| formula | space group | system | theory | remark | result | expt. |
|---|---|---|---|---|---|---|
| GaP | - | - | PET-MAD-S 1.6 (machine-learned potential) | - | ΔE relative to R-3m -130.9 meV atom⁻¹ | - |
| anhydrite (CaSO4) | Cmcm | +0.5% biaxial strain in the (100) plane | PBEsol | - | ε(0) 7.2 | unstrained CaSO4 (Cmcm): static permittivity = 5.6 |
| Ga5As4Sb | Cm, #8 | - | PBEsol | doubtful | crystal density 5.312 g/cm^3 | - |
| MnFe2 | P-3m1, #164 | +1.5% biaxial strain in (10-10), no Poisson relaxation | MEAM (force field) | - | energy difference ΔE with respect to the unstrained lattice 5.945 meV atom⁻¹; mean in-plane stress σ_∥ (positive = tensile) 5.133 GPa | - |